Relaxed structures from a DFT study of interstitial Cl near the interface of amorphous Al2O3 on amorphous InGaZnO4

They can include metastable forms and reference structures, such as a clean host or a free molecule. Learned potentials proposed many of the starting structures, and made any amorphous part.

A periodic cell (Al52ClGa20In20O158Zn20, charge +1), relaxed in r2SCAN:
271
Lattice="11 0 0 0 11 0 0 0 25.6374" pbc="T T T"
O 7.597 9.484 0.24
Ga 8.321 3.748 0.307
O 0.301 9.921 0.258
In 2.598 3.953 0.508
Zn 6.964 0.247 0.719
Zn 3.573 0.544 0.699
O 5.742 7.184 0.681
Ga 5.715 5.294 1.087
O 9.007 5.319 1.094
In 3.614 7.522 1.083
In 9.436 9.105 1.062
O 5.862 3.233 1.184
In 10.986 6.148 1.18
O 1.425 7.727 1.153
O 3.862 5.391 1.335
O 9.107 2.681 1.621
O 3.36 9.826 1.625
O 3.112 2.204 1.664
Zn 0.014 2.895 1.654
O 0.417 0.973 1.763
Zn 1.484 9.653 1.857
O 0.963 4.47 2.178
O 5.837 0.302 2.384
O 9.651 7.551 2.527
O 8.795 10.625 2.471
Ga 5.795 2.135 2.586
O 6.42 5.549 2.877
Zn 8.47 5.823 2.942
Ga 10.369 0.319 3.114
O 4.338 7.701 3.089
Ga 2.852 2.036 3.457
Zn 8.871 2.877 3.521
O 0.394 9.736 3.49
In 4.271 9.895 3.52
O 1.033 6.697 3.697
O 7.159 2.137 3.836
O 4.603 2.717 3.909
Zn 4.991 4.731 3.977
Ga 1.327 4.859 3.982
Ga 10.737 7.985 3.963
In 7.39 10.938 4.14
O 2.919 0.393 4.232
O 9.399 4.561 4.232
Zn 2.87 7.105 4.194
In 6.087 7.351 4.274
O 1.611 3.001 4.353
O 10.087 1.475 4.519
O 6.027 9.412 4.486
O 3.202 5.189 4.569
O 7.977 6.925 4.983
Zn 1.571 10.197 5.04
O 2.911 8.82 5.05
Ga 5.747 2.459 5.493
O 8.77 10.091 5.508
O 6.199 4.274 5.553
Zn 0.132 2.932 5.66
O 10.695 8.161 5.763
O 6.626 0.936 5.937
O 0.865 4.913 5.916
In 8.323 5.011 5.928
O 5.064 6.809 6.071
In 2.816 4.114 6.421
In 9.733 0.561 6.574
O 4.177 2.409 6.598
In 8.718 8.273 6.631
Zn 0.312 6.556 6.713
O 0.791 10.777 6.723
In 3.872 8.294 6.833
Zn 2.749 0.978 6.959
O 9.726 2.673 7.048
O 4.071 10.422 7.143
O 1.516 2.563 7.165
Zn 5.704 5.425 7.328
O 9.434 6.288 7.304
O 1.755 7.68 7.56
In 6.396 10.864 7.644
O 6.981 8.827 7.676
O 7.464 4.497 7.795
Ga 0.757 9.27 7.831
O 4.047 4.57 8.079
O 8.466 0.439 8.269
In 8.085 2.611 8.531
O 10.092 8.902 8.516
O 6.101 1.849 8.645
Ga 4.451 2.673 8.56
In 0.25 3.118 8.754
O 4.115 8.318 8.936
O 3.258 1.189 9.04
Zn 8.589 5.644 8.972
Ga 3.76 10.239 9.006
O 5.95 6.185 9.212
O 1.899 9.79 9.277
Zn 2.249 7.617 9.528
O 9.529 4.011 9.61
In 6.332 8.268 9.56
O 5.508 10.395 9.611
O 10.88 1.274 9.663
Zn 1.571 0.571 9.977
O 1.677 3.902 10.059
Ga 4.615 5.294 10.109
O 8.382 7.134 10.199
Ga 10.068 7.978 10.199
In 9.317 0.078 10.324
O 4.527 3.443 10.321
O 0.533 6.873 10.312
Zn 6.356 0.901 10.615
O 8.059 1.874 10.55
O 3.202 6.437 10.725
Ga 2.943 3.036 11.159
O 7.592 10.303 11.166
O 10.356 9.469 11.26
In 9.2 3.159 11.605
In 1.243 5.347 11.597
O 5.92 8.286 11.628
O 2.313 1.347 11.674
Zn 7.306 6.232 11.781
O 3.315 9.331 11.806
O 5.378 5.749 11.899
Ga 4.316 7.452 11.935
Zn 3.896 0.056 12.091
O 5.178 1.368 12.121
O 0.071 3.351 12.351
O 8.209 4.702 12.489
O 2.838 4.213 12.565
O 10.211 0.736 12.655
Ga 6.978 9.466 12.651
Ga 0.886 1.492 12.874
Ga 10.692 9.858 13.075
Cl 8.341 7.785 13.244
Zn 4.44 4.806 13.416
Ga 2.43 8.937 13.381
O 0.443 5.557 13.541
O 3.456 7.304 13.506
O 0.699 8.256 13.462
Ga 6.03 1.854 13.667
O 7.877 2.159 13.677
O 1.431 10.695 13.769
O 5.933 3.722 13.95
O 6.323 10.511 13.951
Al 7.762 4.046 14.079
Al 0.091 3.939 14.164
O 0.96 2.392 14.411
Al 0.615 6.911 14.612
O 9.601 10.02 14.57
In 9.302 1.114 14.858
O 9.444 3.706 14.879
O 7.474 5.491 15.14
O 3.119 9.214 15.12
O 4.139 5.563 15.313
O 5.356 1.459 15.398
Al 3.753 7.455 15.372
O 5.63 7.493 15.508
O 2.011 6.704 15.625
O 10.202 7.17 15.604
Al 1.89 10.397 15.586
Al 6.206 10.912 15.662
O 3.077 3.332 15.867
Al 5.822 5.714 15.903
Al 9.84 8.928 15.945
O 0.692 4.244 16.008
Al 1.434 2.469 16.137
Al 2.488 5.008 16.07
Al 8.622 6.476 16.138
O 7.837 0.316 16.249
O 2.235 0.917 16.308
Al 4.628 2.742 16.443
O 8.237 8.256 16.406
O 0.469 9.606 16.376
O 10.552 1.859 16.552
Al 9.818 3.553 16.72
O 5.737 4.102 16.843
O 5.531 9.757 16.794
Al 6.538 8.219 16.905
O 8.089 2.816 17.268
O 9.017 5.131 17.258
O 3.881 7.638 17.35
O 6.806 6.323 17.443
Al 7.302 4.355 17.652
Al 7.9 1.153 17.808
O 2.481 5.194 17.85
O 2.737 10.132 17.776
O 4.3 1.886 17.943
Al 4.201 9.278 17.863
O 1.571 2.55 18.071
Al 0.983 9.559 18.102
Al 2.65 0.994 18.165
Al 2.707 6.844 18.387
O 10.373 3.508 18.536
O 1.352 7.914 18.591
O 6.496 0.524 18.68
Al 10.899 1.764 18.653
Al 1.188 4.26 18.708
O 6.742 8.49 18.712
O 10.219 9.092 18.659
O 9.321 0.822 18.8
O 0.872 0.191 18.851
O 0.162 5.72 19.043
Al 7.237 6.804 19.182
Al 9.469 5.014 19.27
Al 10.702 7.442 19.323
O 7.523 4.688 19.389
O 8.974 6.817 19.403
Al 5.118 1.496 19.495
O 4.571 9.325 19.661
Al 9.49 10.311 19.698
Al 6.394 9.957 19.801
O 3.338 0.876 19.928
O 3.471 6.709 19.978
O 1.943 4.198 20.38
O 5.97 6.367 20.355
O 0.472 1.912 20.466
O 5.986 2.784 20.482
O 7.999 10.154 20.538
Al 0.995 0.193 20.739
Al 6.19 4.604 20.798
Al 4.864 7.746 20.755
O 5.577 0.33 20.908
O 2.08 9.745 20.883
O 9.784 4.673 21.001
Al 3.776 10.457 20.972
Al 2.986 5.448 21.094
O 0.126 7.464 21.063
O 10.455 10.384 21.129
Al 1.341 2.962 21.516
O 6.223 8.743 21.492
O 4.414 4.569 21.68
Al 6.606 1.635 21.833
Al 1.7 8.182 21.817
Al 0.071 5.736 21.862
O 3.634 8.221 22.031
O 1.837 6.275 22.161
Al 7.608 9.592 22.164
O 8.271 2.317 22.268
O 7.202 4.842 22.327
Al 8.86 4.146 22.421
O 2.736 2.434 22.532
O 1.026 0.478 22.56
O 0.502 3.976 22.664
O 3.89 10.903 22.793
Al 4.177 3.354 22.944
Al 10.629 10.246 22.905
O 7.017 0.089 23.037
O 9.086 9.066 23.017
O 9.82 5.925 23.14
O 5.634 2.37 23.157
Al 2.5 0.837 23.337
O 0.795 8.864 23.303
O 5.047 6.434 23.648
Al 6.603 5.757 23.729
Al 4.181 7.912 23.657
Al 9.308 7.454 23.793
Al 5.377 10.825 23.772
Al 8.704 1.686 23.887
O 10.017 0.522 24.215
O 9.335 3.519 24.209
O 7.608 7.159 24.215
Al 0.12 3.94 24.349
O 5.391 9.119 24.279
O 4.09 3.475 24.71
O 2.857 8.055 24.782
O 2.169 0.533 24.998
Al 5.734 2.633 25.045
Al 1.073 8.401 25.039
O 6.727 4.605 25.113
O 7.525 1.947 25.209
O 1.023 5.158 25.224
Al 6.591 8.218 25.223
O 5.222 0.803 25.263
O 10.299 7.668 25.255
O 0.607 2.582 25.363
Al 0.463 0.752 25.525

A periodic cell (Al52ClGa20In20O158Zn20, charge +1), relaxed in r2SCAN:
271
Lattice="11 0 0 0 11 0 0 0 25.6374" pbc="T T T"
O 7.578 9.488 0.216
O 0.281 9.92 0.231
Ga 8.307 3.76 0.309
In 2.58 3.965 0.494
Zn 6.959 0.26 0.684
Zn 3.548 0.562 0.687
O 5.714 7.189 0.652
In 9.415 9.093 1.044
Ga 5.699 5.307 1.075
O 8.984 5.336 1.086
In 3.589 7.526 1.07
O 1.399 7.729 1.135
O 5.845 3.236 1.171
In 10.961 6.152 1.183
O 3.845 5.398 1.323
O 3.073 2.224 1.646
O 9.091 2.672 1.604
Zn 10.996 2.899 1.631
O 3.349 9.822 1.583
O 0.412 0.974 1.73
Zn 1.471 9.659 1.832
O 0.939 4.47 2.196
O 5.829 0.296 2.355
O 8.787 10.614 2.444
O 9.637 7.557 2.538
Ga 5.807 2.132 2.571
O 6.408 5.569 2.862
Zn 8.457 5.818 2.939
Ga 10.36 0.317 3.067
O 4.322 7.714 3.076
Ga 2.843 2.059 3.444
Zn 8.868 2.897 3.506
O 0.395 9.746 3.485
In 4.287 9.9 3.469
O 1.039 6.733 3.697
O 7.173 2.107 3.811
O 4.601 2.71 3.882
Zn 4.987 4.722 3.965
Ga 1.338 4.891 3.979
Ga 10.729 8.005 3.971
O 2.924 0.389 4.138
In 7.373 10.937 4.114
Zn 2.865 7.148 4.22
O 9.367 4.574 4.252
In 6.055 7.338 4.276
O 1.655 3.029 4.421
O 10.124 1.492 4.462
O 6.022 9.405 4.488
O 3.209 5.227 4.564
O 7.944 6.914 5.011
Zn 1.61 10.236 4.997
O 2.953 8.865 5.075
Ga 5.704 2.452 5.491
O 6.171 4.255 5.524
O 8.762 10.078 5.461
Zn 0.137 3.013 5.711
O 10.662 8.165 5.778
O 6.595 0.934 5.93
O 0.855 4.954 5.898
In 8.292 5.002 5.958
O 5.099 6.854 6.124
In 9.771 0.585 6.427
In 2.795 4.11 6.393
O 4.119 2.371 6.578
In 8.674 8.251 6.58
Zn 0.293 6.572 6.734
O 0.853 10.818 6.699
In 3.903 8.343 6.857
O 9.709 2.666 7.003
Zn 2.693 0.998 7.095
O 1.486 2.633 7.282
O 4.155 10.451 7.252
Zn 5.664 5.419 7.361
O 9.418 6.31 7.411
O 1.776 7.732 7.546
In 6.36 10.829 7.627
O 7.42 4.443 7.778
O 7.081 8.838 7.819
Ga 0.843 9.333 7.835
O 4.015 4.557 8.044
O 8.441 0.43 8.083
In 8.055 2.536 8.451
Ga 4.408 2.747 8.527
O 6.058 1.885 8.631
O 10.155 9.092 8.601
In 0.205 3.091 8.898
Zn 8.5 5.504 9.036
O 4.231 8.354 8.966
O 3.326 1.218 9.112
Ga 3.884 10.267 9.138
O 6.031 6.119 9.313
O 1.994 9.832 9.277
Zn 2.377 7.697 9.496
O 10.938 1.134 9.58
O 9.315 3.684 9.693
In 6.318 8.178 9.65
O 5.67 10.391 9.782
In 9.368 10.872 9.9
Zn 1.65 0.54 10.103
Ga 10.095 7.935 10.106
O 1.573 3.974 10.215
O 8.434 7.059 10.249
O 4.535 3.423 10.37
Ga 4.807 5.267 10.369
O 0.716 7.172 10.392
Zn 6.028 1.24 10.524
O 7.978 1.296 10.589
O 3.355 6.472 10.706
Ga 2.873 3.02 11.19
O 9.793 9.374 11.297
O 2.157 1.418 11.709
Cl 10.143 5.363 11.734
In 1.631 5.653 11.708
In 8.895 2.625 11.824
O 3.402 9.342 11.85
Zn 7.522 6.225 11.979
Ga 4.296 7.535 12.004
O 5.937 8.502 11.955
O 5.474 5.928 12.071
O 5.188 1.212 12.241
O 10.529 3.871 12.412
O 7.81 4.354 12.39
Zn 5.015 10.318 12.398
O 2.959 4.238 12.535
O 10.13 1.129 12.796
Ga 0.961 1.213 13.073
Ga 9.796 8.867 13.069
O 8.298 7.689 13.212
Ga 2.274 9.085 13.307
O 0.549 8.185 13.396
Zn 4.439 4.878 13.482
O 3.224 7.281 13.468
Ga 5.889 1.965 13.72
O 7.763 2.109 13.8
O 0.889 5.503 13.771
Ga 6.716 8.423 13.79
O 1.49 10.695 13.928
Al 7.672 4.014 14.122
O 6.267 10.179 14.076
O 5.824 3.74 14.167
O 0.993 2.562 14.271
Al 0.059 4.048 14.268
O 9.49 9.872 14.56
Al 0.691 6.95 14.683
In 9.307 0.986 14.809
O 9.379 3.86 14.885
O 7.414 5.567 15.046
O 3.131 9.208 15.059
O 5.723 7.605 15.222
Al 3.664 7.499 15.33
O 5.297 1.398 15.411
O 4.126 5.689 15.356
O 10.198 7.164 15.575
Al 1.964 10.388 15.68
Al 6.184 10.896 15.694
O 3.054 3.389 15.833
O 1.996 6.807 15.811
Al 5.809 5.691 15.895
Al 9.832 8.918 16.033
Al 1.393 2.502 16.07
O 0.635 4.248 16.096
Al 2.459 5.048 16.077
Al 8.627 6.44 16.053
O 7.834 0.254 16.242
O 2.218 0.98 16.288
O 8.191 8.205 16.345
O 10.508 1.865 16.398
Al 4.587 2.751 16.417
O 0.459 9.613 16.367
Al 9.749 3.524 16.707
O 5.714 4.101 16.842
O 5.525 9.726 16.809
Al 6.523 8.212 16.957
O 8.039 2.767 17.244
O 8.887 5.111 17.221
O 3.977 7.647 17.301
O 6.639 6.396 17.393
O 2.714 10.132 17.648
Al 7.255 4.28 17.676
Al 7.891 1.109 17.794
O 4.27 1.916 17.929
O 2.516 5.189 17.851
Al 4.184 9.293 17.864
Al 2.616 1.036 18.142
O 1.509 2.563 18.051
Al 0.964 9.557 18.093
Al 2.733 6.858 18.328
O 10.285 3.475 18.509
O 6.468 0.516 18.649
Al 1.151 4.293 18.643
O 1.373 7.927 18.571
O 10.186 9.074 18.582
Al 10.887 1.776 18.706
O 6.772 8.506 18.727
O 0.878 0.192 18.83
O 9.33 0.791 18.758
O 0.1 5.722 18.872
Al 9.446 5.028 19.238
Al 7.207 6.79 19.171
Al 10.695 7.414 19.288
O 7.468 4.717 19.366
O 8.941 6.816 19.351
Al 5.097 1.498 19.478
O 4.548 9.33 19.635
Al 9.472 10.28 19.675
Al 6.377 9.959 19.812
O 3.319 0.859 19.886
O 3.457 6.727 19.944
O 1.873 4.233 20.343
O 5.946 6.379 20.354
O 0.455 1.904 20.468
O 5.975 2.788 20.453
O 7.986 10.192 20.533
Al 0.987 0.182 20.732
Al 4.841 7.75 20.749
Al 6.144 4.612 20.801
O 2.064 9.736 20.848
O 5.552 0.34 20.884
O 9.783 4.688 20.959
O 0.111 7.451 21.011
Al 3.754 10.45 20.964
Al 2.95 5.465 21.059
O 10.45 10.363 21.092
Al 1.307 2.995 21.492
O 6.204 8.77 21.455
O 4.377 4.565 21.634
Al 6.591 1.647 21.824
Al 0.067 5.766 21.837
Al 1.663 8.159 21.781
O 3.619 8.247 22.008
O 1.839 6.274 22.166
Al 7.586 9.61 22.155
O 8.259 2.334 22.25
O 7.185 4.851 22.306
Al 8.861 4.184 22.397
O 1.01 0.457 22.542
O 2.703 2.447 22.499
O 0.465 3.985 22.651
O 3.867 10.923 22.771
Al 4.146 3.369 22.923
Al 10.609 10.237 22.882
O 6.978 0.098 23.016
O 9.062 9.075 22.998
O 5.611 2.397 23.131
O 9.792 5.931 23.106
Al 2.476 0.852 23.317
O 0.765 8.848 23.276
O 5.027 6.433 23.597
Al 4.151 7.905 23.636
Al 6.583 5.761 23.713
Al 9.287 7.459 23.771
Al 5.346 10.828 23.76
Al 8.705 1.722 23.873
O 10 0.533 24.186
O 9.315 3.54 24.199
O 7.584 7.168 24.191
Al 0.099 3.951 24.34
O 5.365 9.119 24.252
O 4.064 3.485 24.688
O 2.833 8.048 24.764
O 2.152 0.546 24.976
Al 5.717 2.649 25.024
Al 1.05 8.395 25.015
O 6.705 4.612 25.099
O 5.198 0.817 25.242
O 7.506 1.955 25.184
O 0.998 5.162 25.227
O 10.273 7.665 25.237
Al 6.568 8.226 25.201
O 0.584 2.587 25.341
Al 0.443 0.754 25.499

A periodic cell (Al52ClGa20In20O158Zn20, charge +1), relaxed in r2SCAN:
271
Lattice="11 0 0 0 11 0 0 0 25.6374" pbc="T T T"
O 7.587 9.477 0.233
Ga 8.304 3.758 0.298
O 0.293 9.919 0.251
In 2.59 3.961 0.486
Zn 6.953 0.244 0.696
Zn 3.559 0.549 0.691
O 5.727 7.181 0.67
Ga 5.707 5.297 1.087
O 8.983 5.331 1.09
In 3.598 7.516 1.083
O 1.41 7.725 1.144
In 9.428 9.102 1.058
O 5.865 3.236 1.174
In 10.968 6.151 1.17
O 3.853 5.389 1.326
O 3.1 2.219 1.636
O 9.111 2.701 1.608
Zn 0.022 2.899 1.643
O 3.371 9.806 1.586
O 0.413 0.978 1.745
Zn 1.493 9.655 1.844
O 0.949 4.487 2.174
O 5.846 0.308 2.367
O 9.66 7.552 2.534
O 8.806 10.624 2.459
Ga 5.818 2.14 2.581
O 6.411 5.552 2.881
Zn 8.46 5.835 2.946
Ga 10.381 0.315 3.1
O 4.325 7.694 3.096
Ga 2.861 2.052 3.433
Zn 8.881 2.883 3.512
O 0.418 9.745 3.488
In 4.296 9.889 3.479
O 1.061 6.721 3.714
O 7.177 2.134 3.83
O 4.611 2.725 3.888
Zn 4.992 4.728 3.987
Ga 1.348 4.875 3.97
Ga 10.755 8.001 3.964
O 2.933 0.38 4.122
In 7.39 10.937 4.124
O 9.382 4.569 4.231
O 1.626 3.013 4.342
Zn 2.879 7.138 4.257
In 6.063 7.34 4.307
O 10.105 1.481 4.496
O 6.042 9.399 4.457
O 3.213 5.21 4.587
O 7.965 6.926 4.997
Zn 1.627 10.242 5.018
O 2.967 8.862 5.095
Ga 5.715 2.45 5.497
O 8.781 10.078 5.473
O 6.187 4.264 5.576
Zn 0.132 2.943 5.657
O 10.707 8.17 5.766
O 6.556 0.899 5.897
O 0.854 4.906 5.888
In 8.323 5.021 5.935
O 5.082 6.841 6.145
In 2.789 4.112 6.419
In 9.752 0.542 6.522
O 4.128 2.412 6.568
In 8.719 8.271 6.62
Zn 0.337 6.553 6.697
O 0.822 10.783 6.703
In 3.894 8.346 6.9
O 9.726 2.616 7.04
Zn 2.697 0.972 7.131
O 1.492 2.549 7.157
O 9.47 6.295 7.305
O 4.097 10.462 7.264
Zn 5.72 5.414 7.367
O 1.787 7.674 7.546
In 6.329 10.873 7.641
O 6.993 8.84 7.697
O 7.499 4.533 7.809
Ga 0.792 9.265 7.785
O 4.03 4.587 8.082
O 8.399 0.41 8.175
O 6.1 1.944 8.547
In 8.099 2.61 8.509
Ga 4.423 2.718 8.504
O 10.097 8.943 8.472
In 0.271 2.926 8.82
Zn 8.738 5.59 8.99
O 4.175 8.379 9.008
O 3.313 1.26 9.118
O 1.955 9.748 9.242
Ga 3.813 10.336 9.17
O 5.955 6.113 9.3
Zn 2.265 7.62 9.522
In 6.295 8.199 9.527
O 9.515 3.871 9.622
O 10.795 1.102 9.667
O 5.642 10.498 9.721
O 1.715 3.829 9.983
Ga 10.14 7.976 10.133
In 9.137 10.922 10.102
Ga 4.564 5.248 10.164
O 0.531 6.808 10.246
O 8.436 7.146 10.169
O 4.562 3.384 10.33
Zn 1.199 0.04 10.431
Zn 6.043 1.327 10.516
O 7.968 1.706 10.541
O 3.181 6.424 10.724
Ga 2.906 2.813 11.043
O 10.703 9.565 11.041
In 1.223 5.244 11.533
O 2.17 1.23 11.622
In 9.179 2.926 11.642
Zn 7.287 6.097 11.633
O 5.942 8.368 11.614
O 3.369 9.332 11.849
O 5.343 5.801 11.918
Ga 4.287 7.495 11.934
O 8.373 10.086 11.867
O 5.123 1.364 12.213
O 10.968 3.547 12.293
O 2.86 4.087 12.438
O 8.125 4.56 12.376
Zn 4.508 10.636 12.554
Ga 7.082 9.248 12.802
Ga 10.17 9.825 12.848
O 10.339 0.779 12.861
Ga 1.122 1.263 13.115
Cl 8.359 7.477 13.275
Zn 4.335 4.833 13.383
Ga 2.338 9.01 13.396
O 0.573 5.614 13.536
O 3.37 7.304 13.486
O 0.569 8.411 13.469
Ga 5.974 2.033 13.674
O 7.84 2.163 13.685
O 6.062 10.266 13.92
O 5.911 3.838 13.966
O 1.758 10.758 13.954
Al 0.09 4 14.084
Al 7.777 4.07 14.05
O 1.076 2.542 14.346
O 9.431 9.962 14.546
Al 0.623 6.997 14.569
In 9.296 1.094 14.844
O 9.457 3.756 14.822
O 7.484 5.464 15.16
O 3.172 9.157 15.151
O 5.298 1.453 15.341
O 4.099 5.567 15.291
Al 3.741 7.437 15.35
O 5.628 7.467 15.471
O 1.983 6.744 15.642
O 10.21 7.163 15.593
Al 6.125 10.889 15.609
Al 2.015 10.37 15.728
O 3.06 3.369 15.884
Al 5.804 5.684 15.86
Al 9.837 8.914 15.902
O 0.656 4.262 16.037
Al 1.417 2.505 16.118
Al 2.435 5.04 16.071
Al 8.633 6.471 16.128
O 7.753 0.328 16.177
O 2.239 0.972 16.338
Al 4.595 2.74 16.44
O 8.229 8.237 16.401
O 0.445 9.631 16.36
O 10.552 1.873 16.466
Al 9.834 3.578 16.674
O 5.721 4.084 16.818
O 5.511 9.745 16.783
Al 6.519 8.192 16.886
O 8.085 2.814 17.211
O 9.012 5.134 17.254
O 6.775 6.307 17.431
O 3.896 7.611 17.361
Al 7.294 4.353 17.615
O 2.703 10.112 17.681
Al 7.871 1.149 17.751
Al 4.179 9.26 17.843
O 4.29 1.884 17.939
O 2.458 5.203 17.852
O 1.54 2.562 18.078
Al 0.927 9.551 18.09
Al 2.625 1.021 18.167
Al 2.693 6.848 18.384
O 10.342 3.496 18.517
O 1.334 7.918 18.588
O 6.487 0.523 18.658
O 9.309 0.807 18.734
Al 10.883 1.77 18.659
Al 1.161 4.269 18.696
O 6.723 8.482 18.695
O 10.195 9.087 18.664
O 0.869 0.19 18.837
O 0.134 5.718 19.031
Al 7.212 6.794 19.162
Al 9.442 5.005 19.253
Al 10.677 7.435 19.321
O 7.504 4.669 19.364
O 8.947 6.81 19.4
Al 5.112 1.487 19.483
O 4.541 9.323 19.637
Al 9.463 10.318 19.681
Al 6.375 9.949 19.778
O 3.318 0.861 19.908
O 3.447 6.71 19.98
O 5.95 6.357 20.34
O 1.913 4.2 20.373
O 0.448 1.905 20.461
O 5.973 2.772 20.474
O 7.975 10.166 20.522
Al 0.979 0.186 20.73
Al 4.846 7.738 20.741
Al 6.175 4.594 20.779
O 5.556 0.32 20.887
O 2.059 9.738 20.869
O 9.766 4.668 20.987
Al 3.759 10.445 20.962
Al 2.967 5.441 21.087
O 0.109 7.457 21.057
O 10.43 10.393 21.113
Al 1.32 2.96 21.506
O 6.206 8.739 21.463
O 4.396 4.558 21.661
Al 6.593 1.624 21.824
Al 1.684 8.176 21.808
Al 0.054 5.732 21.851
O 3.621 8.231 22.02
Al 7.587 9.589 22.145
O 1.822 6.272 22.158
O 8.259 2.312 22.26
O 7.184 4.837 22.311
Al 8.843 4.144 22.409
O 1.011 0.471 22.547
O 2.718 2.431 22.518
O 0.481 3.973 22.653
O 3.874 10.903 22.78
Al 4.165 3.347 22.928
Al 10.609 10.244 22.891
O 6.992 0.08 23.019
O 9.067 9.064 22.998
O 5.621 2.363 23.145
O 9.802 5.923 23.127
Al 2.484 0.835 23.324
O 0.776 8.862 23.292
O 5.03 6.431 23.622
Al 4.164 7.909 23.647
Al 6.586 5.755 23.712
Al 9.291 7.454 23.779
Al 5.357 10.822 23.763
Al 8.7 1.694 23.882
O 10.004 0.52 24.204
O 9.32 3.522 24.2
O 7.59 7.158 24.2
Al 0.103 3.94 24.339
O 5.377 9.115 24.267
O 4.082 3.477 24.693
O 2.84 8.042 24.77
O 2.157 0.531 24.985
Al 5.724 2.634 25.033
Al 1.06 8.4 25.028
O 6.714 4.606 25.098
O 7.515 1.945 25.2
O 1.006 5.158 25.214
O 10.281 7.669 25.243
Al 6.578 8.216 25.214
O 5.209 0.803 25.251
O 0.594 2.581 25.346
Al 0.452 0.75 25.513
